DFT results

compound & space group & system & method & remark & result & experiment \\
\hline
B27-titanium monoboride(102) surface & - & - & DFT (r2SCAN) & - & surface energy 3.0 J/m2 & - \\
VSbO₄ (vanadium antimonate) & Pbcn, no. 60 & - & r2SCAN+rVV10 & - & magnetic moment 0.0 μB/atom & - \\
RbAg2AsS4 & I-42m & - & r2SCAN+rVV10 & - & magnetic moment 0.0 μB/atom & - \\
Ti3SiN4 & Pm-3m & - & hybrid DFT (HSE06) & - & formation energy -1.2 eV/atom & - \\
Sr₃La₄O₉ & Cc, no. 9 & - & hybrid DFT (HSE06) & - & theoretical band gap 5.3 eV & - \\
ErZnIn & P63/mmc & - & DFT (r2SCAN) & - & shear modulus 49 GPa; Young's modulus 121 GPa & - \\
NiCrTe₄ & C2/m, no. 12 & - & DFT (r2SCAN) & - & magnetic moment 0.0 μB/atom & - \\
Zn₄BeS₅ & I-4m2, no. 119 & - & Boltzmann equation in r2SCAN & - & share of the lattice thermal conductivity that is tunnelling between modes at 300 K by the Boltzmann equation in r2SCAN 0.80 %; ratio of the best direction's lattice thermal conductivity to the worst's at 300 K by the Boltzmann equation in r2SCAN 1.35; lattice thermal conductivity in its worst direction at 300 K by the Boltzmann equation in r2SCAN 15.91 W/(m K); mean width of the phonons, as a share of their frequency, at 300 K by the Boltzmann equation in r2SCAN 1.20 %; mean lattice thermal conductivity in r2SCAN at 300 K 19.65 W/(m K) & - \\
Si2Te & Cmcm & - & r2SCAN+rVV10 & without scattering by electrons & lattice thermal conductivity along a at 300 K by the Boltzmann equation in r2SCAN 25.11 W/(m K); lattice thermal conductivity along b at 300 K by the Boltzmann equation in r2SCAN 1.29 W/(m K); lattice thermal conductivity along c at 300 K by the Boltzmann equation in r2SCAN 17.29 W/(m K); mean lattice thermal conductivity with one isotope of each element at 300 K by the Boltzmann equation in r2SCAN 15.79 W/(m K); lattice thermal conductivity in its best direction at 300 K by the Boltzmann equation in r2SCAN 25.11 W/(m K) & - \\
YNiSi3 & Cmmm & - & DFT (r2SCAN) & - & density 4.74 g/cm³; energy above competing phases -12 meV/atom; cohesive energy 5.26 eV/atom; states at Fermi level 0.25 per eV per atom & - \\
orthorhombic CaZrO3 & Pnma & - & r2SCAN, averaged at 300 K, over all directions & - & mean hole mass 2.69 mₑ & - \\
Li₂ZnSiS₄ & I-4, no. 82 & - & r2SCAN+rVV10 & - & density 2.56 g/cm³; energy above competing phases -24 meV/atom; cohesive energy 3.93 eV/atom & - \\
RuSe₂ (ruthenium diselenide) & Pa-3, no. 205 & - & DFT (r2SCAN) & - & shear modulus 103 GPa; Young's modulus 252 GPa & - \\
Ni₇InAs₂ & I4/mmm, no. 139 & - & DFT (r2SCAN) & - & shear modulus 53 GPa; Young's modulus 144 GPa & - \\
HgZnSeS & R3m, no. 160 & - & hybrid DFT (HSE06) & - & formation energy -0.6 eV/atom & - \\
Sc3RuAg2 & Cmmm & - & DFT (r2SCAN) & - & volume 19 Å³/atom & - \\
ZrTa₂C₃ & P-3m1, no. 164 & - & DFT (r2SCAN) & - & shear modulus 215 GPa; Young's modulus 522 GPa & - \\
Rb2NaCuF6 & Fm-3m & - & r2SCAN+U & - & shear modulus 29 GPa; Young's modulus 73 GPa & - \\
TiW₂O₈ & C2/c, no. 15 & - & r2SCAN+rVV10 & - & bulk modulus 136 GPa & - \\
Ti₃W₂O₁₂ & Pbcn, no. 60 & - & r2SCAN, quasi-harmonic to first order & - & thermal expansion along c at 300 K by r2SCAN -7.7 10⁻⁶/K & - \\
Ca4MnO5 & I4/m & - & r2SCAN+U & - & largest atomic moment 4.33 μB; magnetisation 0.00 T; lead of parallel spins over the best other order -10 meV per magnetic atom & - \\
Hf₄N(221) surface & Cmce, no. 64 & - & r2SCAN+rVV10 & - & work function 4.0 eV & - \\
NiPd2Te2 & Ibam & - & r2SCAN with the coupling to phonons & - & Sommerfeld coefficient γ in r2SCAN 7.81 mJ/(mol K²) & - \\
MgNiP4O12 & C2/c & temperature: 300, mass of: Mg, mass: 58.7 & Boltzmann equation in r2SCAN+U, with Mg's mass set to 58.7 & - & mean width of the phonons, as a share of their frequency, at 300 K by the Boltzmann equation in r2SCAN+U, with one element's mass changed 2.18 %; share of the lattice thermal conductivity that is tunnelling between modes at 300 K by the Boltzmann equation in r2SCAN+U, with one element's mass changed 16.50 %; share of the heat-carrying phonons' scattering that is by four-phonon collisions at 300 K by the Boltzmann equation in r2SCAN+U, with one element's mass changed 19.7 %; free path beyond which half of the heat is carried at 300 K by the Boltzmann equation in r2SCAN+U, with one element's mass changed 19.4 nm & - \\
wurtzite gallium monoarsenide & P6₃mc, no. 186 & - & DFT (r2SCAN) & - & density 5.28 g/cm³; energy above competing phases 11 meV/atom; cohesive energy 3.30 eV/atom & GaAs (F-43m): cohesive energy 3.17 eV per atom (enthalpy of atomisation); GaAs (cubic, F-43m): density 5.32 g/cm³ (298 K) \\
NiAs-type chromium monoantimonide & - & - & DFT (r2SCAN) & - & density 6.90 g/cm³; energy above competing phases -85 meV/atom; cohesive energy 3.15 eV/atom; states at Fermi level 0.41 per eV per atom & density 7.11 g/cm³ \\
Ag₂BeSnS₄ & I-42m, no. 121 & - & DFT (r2SCAN) & - & density 4.63 g/cm³; energy above competing phases 36 meV/atom; cohesive energy 3.59 eV/atom & - \\
Cs₂KMoBr₆ & Fm-3m, no. 225 & - & r2SCAN+U+rVV10 & - & formation energy -1.6 eV/atom & - \\
Li₂Pd₂Ge & R-3m, no. 166 & - & DFT (r2SCAN) & - & bulk modulus 95 GPa & - \\
Mg₄GeSi & R-3m, no. 166 & temperature: 300, bands: hse06, carriers: electrons, doping: 19 & AMSET without the carriers' screening of phonons (r2SCAN's bands fitted to HSE06's, with spin-orbit coupling) & - & mobility of electrons at 300 K by AMSET 410 cm²/(V s); mobility of electrons at 300 K by AMSET along the second-best axis 410 cm²/(V s); share of polar phonons in the pure crystal's scattering of electrons at 300 K 94 %; rate at which polar phonons scatter electrons in the pure crystal at 300 K 15.4 per ps; mobility with 10¹⁹ electrons per cm³ at 300 K by AMSET 212 cm²/(V s); conductivity with 10¹⁹ electrons per cm³ at 300 K by AMSET 339 S/cm & - \\
Mo₆FeNi₃N₂ & P2₁, no. 4 & - & DFT (r2SCAN) & - & bulk modulus 279 GPa & - \\
ThMg3 & P63/mmc & - & r2SCAN, intrinsic part, bands filled at 300 K & - & spin Hall conductivity in r2SCAN with the spin along its own flow 81 ħ/e S/cm; spin Hall conductivity in r2SCAN -275 ħ/e S/cm & - \\